Simulation summary

Co2NiAl3 (C2/m), (001) plane strained biaxially by -3% by HSE06 -> calculated band gap Eg 0.00 eV